Simulation summary

r²SCAN+rVV10 shifted to the HSE06 gap predicts that CH7N5O3 (P-1) has a refractive index n (λ → ∞) of 1.62, an ε_∞ of 2.63, an index of refraction at 589 nm of 1.64, an optical anisotropy Δn in the long-wavelength limit of 0.295, a birefringence at a wavelength of 589 nm of 0.315 and an Abbe number V_d of 44. r²SCAN+rVV10 shifted to the HSE06 gap gives C16H28CuN2O10S4 (P-1) a refractive index n (λ → ∞) of 1.78, an ε_∞ of 3.17, an index of refraction at 589 nm of 1.84, an optical anisotropy Δn in the long-wavelength limit of 0.323, a birefringence at a wavelength of 589 nm of 0.407 and a direct absorption onset at α = 1 μm⁻¹ of 3.28 eV. r²SCAN+rVV10 shifted to the HSE06 gap predicts that NaGaSeS (I212121) has a refractive index n (λ → ∞) of 2.20, an ε_∞ of 4.84, an index of refraction at 589 nm of 2.30, an optical anisotropy Δn in the long-wavelength limit of 0.076, a birefringence at a wavelength of 589 nm of 0.073 and an Abbe number V_d of 16. r²SCAN shifted to the HSE06 gap gives Pb2(BO3)Br (P321) a refractive index n (λ → ∞) of 2.00, an ε_∞ of 4.01, an index of refraction at 589 nm of 2.07, an optical anisotropy Δn in the long-wavelength limit of 0.020, a birefringence at a wavelength of 589 nm of 0.025 and an Abbe number V_d of 21. r²SCAN shifted to the HSE06 gap predicts that BaMgHgF6 (Imma) has a refractive index n (λ → ∞) of 1.57, an ε_∞ of 2.48, an index of refraction at 589 nm of 1.59, an optical anisotropy Δn in the long-wavelength limit of 0.015, a birefringence at a wavelength of 589 nm of 0.016 and an Abbe number V_d of 52. r²SCAN+U shifted to the HSE06 gap predicts that TlMnZrF7 (Cmcm) has a refractive index n (λ → ∞) of 1.62, an ε_∞ of 2.63, an index of refraction at 589 nm of 1.64, an optical anisotropy Δn in the long-wavelength limit of 0.008, a birefringence at a wavelength of 589 nm of 0.009 and an Abbe number V_d of 51. r²SCAN+U shifted to the HSE06 gap gives CrNbO4 (I-4m2) a refractive index n (λ → ∞) of 2.26, an ε_∞ of 5.09, an index of refraction at 589 nm of 2.38, an optical anisotropy Δn in the long-wavelength limit of 0.048, a birefringence at a wavelength of 589 nm of 0.008 and a direct absorption onset at α = 1 μm⁻¹ of 2.31 eV. r²SCAN shifted to the HSE06 gap gives BaAlNbO5 (C2/c) a refractive index n (λ → ∞) of 1.98, an ε_∞ of 3.92, an index of refraction at 589 nm of 2.03, an optical anisotropy Δn in the long-wavelength limit of 0.048, a birefringence at a wavelength of 589 nm of 0.053 and an Abbe number V_d of 27. r²SCAN+rVV10 shifted to the HSE06 gap gives Bi3SeCl7 (P3m1) a refractive index n (λ → ∞) of 2.23, an ε_∞ of 4.99, an index of refraction at 589 nm of 2.36, an optical anisotropy Δn in the long-wavelength limit of 0.092, a birefringence at a wavelength of 589 nm of 0.111 and an Abbe number V_d of 14. r²SCAN shifted to the HSE06 gap gives Nd2MoN4 (Fddd) a refractive index n (λ → ∞) of 2.64, an ε_∞ of 6.96, an index of refraction at 589 nm of 2.85, an optical anisotropy Δn in the long-wavelength limit of 0.165, a birefringence at a wavelength of 589 nm of 0.198 and a direct absorption onset at α = 1 μm⁻¹ of 2.41 eV. r²SCAN+rVV10 shifted to the HSE06 gap gives BaTcO4I (C2/m) a refractive index n (λ → ∞) of 2.11, an ε_∞ of 4.43, an index of refraction at 589 nm of 2.42, an optical anisotropy Δn in the long-wavelength limit of 0.084, a birefringence at a wavelength of 589 nm of 0.632 and a direct absorption onset at α = 1 μm⁻¹ of 1.31 eV. r²SCAN+rVV10 shifted to the HSE06 gap predicts that Tl2BaNb2O7 (C2/m) has a refractive index n (λ → ∞) of 2.32, an ε_∞ of 5.36, an index of refraction at 589 nm of 2.41, an optical anisotropy Δn in the long-wavelength limit of 0.163, a birefringence at a wavelength of 589 nm of 0.186 and an Abbe number V_d of 20. r²SCAN shifted to the HSE06 gap gives HgZn2NpO6 (P-1) a refractive index n (λ → ∞) of 2.05, an ε_∞ of 4.20, an index of refraction at 589 nm of 2.11, an optical anisotropy Δn in the long-wavelength limit of 0.214, a birefringence at a wavelength of 589 nm of 0.226 and an Abbe number V_d of 25. r²SCAN+U shifted to the HSE06 gap predicts that NaCeIn2Cl6 (C2/m) has a refractive index n (λ → ∞) of 1.78, an ε_∞ of 3.17, an index of refraction at 589 nm of 1.81, an optical anisotropy Δn in the long-wavelength limit of 0.018, a birefringence at a wavelength of 589 nm of 0.020 and an Abbe number V_d of 32. r²SCAN shifted to the HSE06 gap predicts that CaAg2F4 (Cmmm) has a refractive index n (λ → ∞) of 1.59, an ε_∞ of 2.51, an index of refraction at 589 nm of 1.61, an optical anisotropy Δn in the long-wavelength limit of 0.024, a birefringence at a wavelength of 589 nm of 0.029 and an Abbe number V_d of 35. r²SCAN+rVV10 shifted to the HSE06 gap predicts that BaLaAuSe3 (Cmcm) has a refractive index n (λ → ∞) of 2.67, an ε_∞ of 7.12, an index of refraction at 589 nm of 2.95, an optical anisotropy Δn in the long-wavelength limit of 0.057, a birefringence at a wavelength of 589 nm of 0.097 and a direct absorption onset at α = 1 μm⁻¹ of 2.38 eV. r²SCAN shifted to the HSE06 gap + SOC gives Rb4U3SnO12 (Im-3m) a refractive index n (λ → ∞) of 2.16, an ε_∞ of 4.66, an index of refraction at 589 nm of 2.29, a direct absorption onset at α = 1 μm⁻¹ of 2.41 eV, a theoretical absorption onset relative to the band gap of 0.09 eV and a direct absorption onset at α = 10 μm⁻¹ of 3.39 eV. r²SCAN+rVV10 shifted to the HSE06 gap predicts that ordered In0.2Ga0.8I (Immm) has a refractive index n (λ → ∞) of 2.85, an ε_∞ of 8.14, an index of refraction at 589 nm of 3.36, an optical anisotropy Δn in the long-wavelength limit of 0.022, a birefringence at a wavelength of 589 nm of 0.038 and a direct absorption onset at α = 1 μm⁻¹ of 1.73 eV. r²SCAN+rVV10 shifted to the HSE06 gap predicts that PNH2F2 (P21/c) has a refractive index n (λ → ∞) of 1.58, an ε_∞ of 2.51, an index of refraction at 589 nm of 1.60, an optical anisotropy Δn in the long-wavelength limit of 0.082, a birefringence at a wavelength of 589 nm of 0.093 and an Abbe number V_d of 41. r²SCAN shifted to the HSE06 gap gives Fr2SbF8 (C2/m) a refractive index n (λ → ∞) of 1.43, an ε_∞ of 2.04, an index of refraction at 589 nm of 1.44, an optical anisotropy Δn in the long-wavelength limit of 0.120, a birefringence at a wavelength of 589 nm of 0.144 and an Abbe number V_d of 37. r²SCAN+rVV10 shifted to the HSE06 gap predicts that UAsSe4 (P2/m) has a refractive index n (λ → ∞) of 3.29, an ε_∞ of 10.8, an index of refraction at 589 nm of 4.05, an optical anisotropy Δn in the long-wavelength limit of 0.704, a birefringence at a wavelength of 589 nm of 1.222 and a direct absorption onset at α = 1 μm⁻¹ of 1.73 eV. r²SCAN shifted to the HSE06 gap predicts that Tl2MgPu3O12 (C2/m) has a refractive index n (λ → ∞) of 2.20, an ε_∞ of 4.86, an index of refraction at 589 nm of 2.37, an optical anisotropy Δn in the long-wavelength limit of 0.135, a birefringence at a wavelength of 589 nm of 0.293 and a direct absorption onset at α = 1 μm⁻¹ of 2.58 eV. r²SCAN+rVV10 shifted to the HSE06 gap predicts that CsAt2F (P4/mmm) has a refractive index n (λ → ∞) of 2.09, an ε_∞ of 4.37, an index of refraction at 589 nm of 2.24, an optical anisotropy Δn in the long-wavelength limit of 0.784, a birefringence at a wavelength of 589 nm of 1.071 and a direct absorption onset at α = 1 μm⁻¹ of 2.97 eV. r²SCAN shifted to the HSE06 gap gives PdP2O6 (Pmna) a refractive index n (λ → ∞) of 1.70, an ε_∞ of 2.87, an index of refraction at 589 nm of 1.72, an optical anisotropy Δn in the long-wavelength limit of 0.110, a birefringence at a wavelength of 589 nm of 0.122 and an Abbe number V_d of 44. r²SCAN shifted to the HSE06 gap gives GaO (P41212) a refractive index n (λ → ∞) of 1.89, an ε_∞ of 3.58, an index of refraction at 589 nm of 1.94, an optical anisotropy Δn in the long-wavelength limit of 0.088, a birefringence at a wavelength of 589 nm of 0.095 and an Abbe number V_d of 23. r²SCAN+U shifted to the HSE06 gap predicts that CsMnPO3F3 (C2221) has a refractive index n (λ → ∞) of 1.59, an ε_∞ of 2.54, an index of refraction at 589 nm of 1.62, an optical anisotropy Δn in the long-wavelength limit of 0.051, a birefringence at a wavelength of 589 nm of 0.049 and an Abbe number V_d of 25. r²SCAN+rVV10 shifted to the HSE06 gap predicts that C12H14CoF2N2O8 (C2/m) has a refractive index n (λ → ∞) of 1.67, an ε_∞ of 2.79, an index of refraction at 589 nm of 1.70, an optical anisotropy Δn in the long-wavelength limit of 0.290, a birefringence at a wavelength of 589 nm of 0.318 and an Abbe number V_d of 34. r²SCAN shifted to the HSE06 gap predicts that Rb3TiOF5 (I4mm) has a refractive index n (λ → ∞) of 1.51, an ε_∞ of 2.28, an index of refraction at 589 nm of 1.52, an optical anisotropy Δn in the long-wavelength limit of 0.104, a birefringence at a wavelength of 589 nm of 0.113 and an Abbe number V_d of 59. r²SCAN+rVV10 shifted to the HSE06 gap gives NbICl3 (Immm) a refractive index n (λ → ∞) of 2.32, an ε_∞ of 5.38, an index of refraction at 589 nm of 2.58, an optical anisotropy Δn in the long-wavelength limit of 0.207, a birefringence at a wavelength of 589 nm of 0.352 and a direct absorption onset at α = 1 μm⁻¹ of 2.35 eV. r²SCAN shifted to the HSE06 gap predicts that Ba2Sn(OH)8 (P21/c) has a refractive index n (λ → ∞) of 1.65, an ε_∞ of 2.73, an index of refraction at 589 nm of 1.67, an optical anisotropy Δn in the long-wavelength limit of 0.014, a birefringence at a wavelength of 589 nm of 0.014 and an Abbe number V_d of 58. r²SCAN+U shifted to the HSE06 gap predicts that Ni3Mn2Ti(PO4)6 (P1) has a refractive index n (λ → ∞) of 2.15, an ε_∞ of 4.61, an index of refraction at 589 nm of 2.04, an optical anisotropy Δn in the long-wavelength limit of 0.398, a birefringence at a wavelength of 589 nm of 0.739 and a direct absorption onset at α = 1 μm⁻¹ of 1.34 eV. r²SCAN+U shifted to the HSE06 gap gives RbMnP2O7 (P21/c) a refractive index n (λ → ∞) of 1.68, an ε_∞ of 2.83, an index of refraction at 589 nm of 1.72, an optical anisotropy Δn in the long-wavelength limit of 0.138, a birefringence at a wavelength of 589 nm of 0.176 and an Abbe number V_d of 22.